Calculated properties

At the r²SCAN+rVV10 level, a C atom (bonded to 2 H and 2 C) of intact adsorbed EtCOOH on bare anatase TiO2(101) (coverage 0.86 per nm²) shows a shortest bond length C-H of 1.09 Å, a longest bond length C-H of 1.10 Å, a shortest bond length C-C of 1.50 Å, a longest bond length C-C of 1.53 Å and a height above the adsorbate-free surface's top heavy atom of 3.0 Å.
According to PBEsol ΔSCF on r²SCAN+rVV10 geometries, an O atom (bonded to Si and Ti of the surface) of reacted SOCl2 (split into S (on Si and Ti), O (on Si and Ti) and 2 × Cl (on Ti)) on clean C54-TiSi2(001) (coverage 0.64 × 10¹⁴ cm⁻²) (remark: not checked against measurements; the thin slab distorts; the surface is metastable, as it has a lower form; other products may be lower) has a core-level O 1s binding-energy shift (relative to O bonded to S in gaseous SOCl2, after adding the adsorbate-free surface's work function) of -5.39 eV.
According to LAK on r²SCAN geometries, a Zn atom (bonded to 4 O; to 5 O without the defect; 2.42 Å from the defect) at an O vacancy (charge +2; the missing O was bonded to 1 In, 2 Ga and 1 Zn; nearest metals In at 2.2 Å, Ga at 2.3 Å, Ga at 2.3 Å, Zn at 2.4 Å and Ga at 3.2 Å) in amorphous InGaZnO_x (In/Ga/Zn molar ratio 1/2/1) (remark: such values missed their lab check; a learned potential made the glass; includes a lasting rearrangement of the glass) has a quadrupole coupling C_Q of ⁶⁷Zn of -23.5 MHz.
According to DFT-HSE06, a regular Ge-Ge bond with added 2 H near the interface of GeO2 on Ge(001) (depth in Ge = 1.1 Å, relative to interface 1) (remark: one site in one model; not checked against measurements) has a binding energy (positive if bound) relative to 2 free H atoms (charge 0 before and after) of 4.04 eV, a binding energy (positive if bound) relative to 2 free H atoms (Fermi level at mid-gap of Ge) of 4.04 eV and a binding energy (positive if bound) relative to 2 free H atoms (Fermi level at the CBM of Ge) of 4.04 eV.
At the ωB97M-V/C-PCM//B3LYP-D4 level, the wet chemical oxidation of the Si-Si bond of SiH2(SiH3)-SiH3 (Si cluster model) with aqueous H2O2 (2 additional explicit water molecules, 1 M etchant, stepwise oxidation) (remark: this method missed its lab check) shows a Gibbs energy of the reactant complex relative to the separated reactants (25 °C) of 32.1 kJ/mol, a Gibbs energy of the first transition state relative to the separated reactants (Si-O forms, 25 °C) of 128.2 kJ/mol, a Gibbs energy of the intermediate relative to the separated reactants (with the bond whole, 25 °C) of 120.9 kJ/mol, a Gibbs energy of the second transition state relative to the separated reactants (Si-O forms, Si-Si breaks and O-O breaks, 25 °C) of 121.8 kJ/mol and a Gibbs energy of the product complex relative to the separated reactants (25 °C) of -464.9 kJ/mol.
At the RPBE//r²SCAN+rVV10 level, the reaction B(C2H5)3(g) + H* → B(C2H5)2* + C2H6(g) (exchange with a surface group; the molecule's C atom bonds to the surface group's H atom, and the rest of the molecule stays on the surface) at a surface N adatom on H-covered InN(0001)-2×2 with N adatoms (1.30 nm² cell) (remark: not checked against measurements) shows an activation barrier (from the adsorbed state) of 1.83 eV, a transition-state energy (relative to the separated reactants) of 1.81 eV and a reverse barrier (from the adsorbed products) of 2.41 eV.
According to CCSD(T)//ωB97X-D3(BJ), the gas-phase dissociative ionization e⁻ + Hf(EtCp) → Hf + EtCp⁺ + 2 e⁻ (remark: not checked against measurements; spin-contaminated; an atom's spin-orbit lowering may be too small; a ground state's spin is unsure) has a thermochemical threshold energy at 0 K of 12.36 eV.
According to optB88-vdW//rev-vdW-DF2, SiH4 on Si-terminated tetragonal WSi2(112) with 14.5 preadsorbed O atoms per nm² (periodic surface cell of 1.24 square nanometres) (remark: the same calculation in rev-vdW-DF2 missed its lab check on clean surfaces; the surface itself rearranges; the layer has a lower arrangement that the search missed; may include a further rebuilding of the surface; it binds differently on the clean surface) has a change in adsorption energy from the clean surface (positive if weaker) of -0.15 eV.
According to LAK on r²SCAN geometries, a Zn atom (bonded to 5 O; 3.18 Å from the defect) at an O vacancy (charge +2; the missing O was bonded to 2 In and 2 Zn; nearest metals Zn at 2.3 Å, Zn at 2.3 Å, In at 2.7 Å, In at 3.0 Å and Zn at 3.0 Å) in amorphous indium zinc oxide with an atomic In:Zn ratio of 1:2 (remark: such values missed their lab check; a learned potential made the glass) has a quadrupole coupling C_Q of ⁶⁷Zn of 19.1 MHz.
At the LC-ωPBE-D3(BJ)/SMD//B3LYP-D4 level, the aqueous reaction HF + SiF3(NHSiF3) → SiF4 + SiF3(NH2) (undissociated molecules at 1 mol/L in pure water, no explicit solvent) (remark: checked against only a few measurements; the continuum hydrates HF too weakly) shows a Gibbs energy of reaction at 25 °C of -59.6 kJ/mol.
At the PBEsol on HSE06 geometries level, Ti on Hf's site next to Zr on Hf's site in monoclinic HfO2 (P21/c) (charge +1, spin 1/2, about C1 symmetry, nucleus: Ti with 7 O at 1.88 to 2.24 Å, part of the defect, 2.06 Å from the atom with the most spin) (remark: transition-metal guests' couplings missed their lab check; much of the isotropic part may be the PAW potential's error; the orbital term is left out, and may be large) shows an isotropic ⁴⁷Ti hyperfine coupling a of 2.02 MHz.
At the r²SCAN+rVV10 level, the etch step (*Si)2SiBr2 + Br2(g) → (*Si)SiBr3 + *SiBr (Br2 breaking the Si-Si back bond; once the site has reacted with 1 Br2) on Si(100) 2×1 with both atoms of every dimer bearing one Br (in-plane supercell area: 1.18 nm2) (remark: not checked against measurements; a ligand bridges two atoms, which the equation doesn't show; includes the strain of a crowded layer; one ligand starts as a bridge to another atom; other bonds change too) shows a reaction energy (from the separated reactants to the product) of -1.23 eV.